Computed values

- clean W(110) surface, surface W atom (bonded to 10 W, and to C of the adsorbate; 0.1 Å above the adsorbate-free surface's top heavy atom; one of 3 alike) beside reacted AlMe2(OiPr) (split into C4H10AlO (on W) and CH3 (on W)), surface concentration Γ = 0.88 nm⁻²: RPBE ΔSCF on r²SCAN+rVV10 geometries (remark: its lab check passed, but had no case like this; other products may be lower) W 4f7/2 binding energy (referenced to the Fermi level, calibrated to one measured line) 31.26 eV, W 4f7/2 relative binding energy (substrate line set to zero) -0.13 eV
- clean Rh(111) surface, W atom (in C5O5W; bonded to 5 C and O, and to 3 Rh of the surface) of the adsorbed product of the step W(CO)5* → W(CO)4* + CO* (earlier: W(CO)6 dissociates at its bond to CO), surface concentration Γ = 1.01 nm⁻²: r²SCAN ΔSCF on r²SCAN+rVV10 geometries (remark: its lab check passed, but had no case like this; its calibration, in a metal, may not carry over; the product may have lower forms; less sure for a transition metal in a compound) W 4f7/2 binding energy (referenced to the Fermi level, calibrated to one measured line) 31.18 eV
- W(001)/orthorhombic Hf0.5Zr0.5O2/W(001) stack, W atom (bonded to 8 W at 2.55 to 3.27 Å and 2 Hf at 2.80 to 3.18 Å; in the electrode's outer plane that the polarization points towards) in a stack: LAK ΔSCF on r²SCAN geometries (remark: atoms' shifts narrowly missed their lab check; one small model of the interface) W 4f7/2 binding energy relative to the Fermi level, calibrated to one measured line 30.63 eV, XPS binding-energy shift of W 4f referenced to the average line in the electrode's interior -0.37 eV